DFT results

HSE06-D3(BJ)//r2SCAN+rVV10 run on Si(100)-(2×1) slab fully H-capped at the dimers, one H per dimer atom, etch step (*Si)2(*SiH)GeF + HF(g) + H2O(g) → (*Si)2GeF2 + *SiH2 + H2O(g) (HF breaking the Ge-Si dimer bond, with H2O as the proton's relay; Ge in place of the reacting Si atom), 1.18 nm² cell (remark: r2SCAN+rVV10 missed its lab check on barriers) finished: intrinsic barrier from the adsorbed state = 1.61 eV, ΔE_TS (relative to the separated reactants) = 0.74 eV, reverse activation energy from the adsorbed products = 1.55 eV
HSE06 on r2SCAN geometries run on amorphous-phase InGaZnO₄, Ga atom (with a share of the trapped electrons; neighbours O at 1.86, 1.86 and 1.94 Å; nearest metal Ga at 2.46 Å; 3.51 Å from the defect) at an O vacancy holding one H (charge -1; as H on metal; the missing O was bonded to 2 In and 2 Zn; nearest metals In at 2.0 Å, Zn at 2.0 Å, In at 2.5 Å, Zn at 2.8 Å and Ga at 3.6 Å) (remark: such values missed their lab check; a learned potential made the glass; it may ionize in a larger cell; metals trap two of the electrons, and in HSE06 such forms are almost never as stable as charge +1; the sign means little, as η is near 1) finished: ⁷¹Ga quadrupole coupling constant (C_Q) = -20.6 MHz, EFG asymmetry parameter η = 0.86
r2SCAN with semicore states run on amorphous indium gallium zinc oxide with an atomic ratio of In:Ga:Zn = 1:4:1, O atom (bonded to 1 In and 2 Ga at 1.85 to 2.08 Å) (the higher in coupling of 2 such), defect-free, quenched sample 2 (remark: such values missed their lab check; a learned potential made the glass) finished: oxygen-17 quadrupolar coupling C_Q = 6.70 MHz
one-shot HSE06 on r2SCAN+rVV10 orbitals and geometries run on isolated slab with 6 metal-atom layers built from bulk P21/c ZrO₂ in the (-111) orientation, bare, doped with 1 La for Zr and 1 interstitial H per 44 Å² cell, dopants in the second cation layer (remark: not checked against measurements) finished: energy of solution of hexagonal La₂O₃ with uptake of H₂O and formation of monoclinic ZrO₂ = 0.823 eV per La